DFT (r2SCAN) run on Cu3 Mg1 Ni2 [C2/m], Pt on the Cu site (PtCu), substituted fraction x = 1/18 (remark: doubtful: it includes the strain energy of another functional's geometry) finished: energy of substitution = -1.0 eV
vdW-DF-cx run on LaPtAs [P63/mmc], Ge substituting for As, 1 in 12 (remark: doubtful: it includes the strain energy of another functional's geometry) finished: energy of substitution = 0.5 eV